{"compound": "intermetallic AcCoAl(100)", "space_group": "C2/m", "system": "nonmagnetic calculation", "method": "r2SCAN", "work function [eV]": 2.9}
{"compound": "aluminum titanium selenide (AlTi2Se4)", "space_group": "P21/m", "method": "r²SCAN+rVV10", "crystallographic density Dx [g cm⁻³]": 4.84, "E_compound − E_competing phases [meV/atom]": 41, "crystal binding energy relative to isolated atoms [eV atom⁻¹]": 4.68, "density of states at the Fermi level [per eV per atom]": 0.33}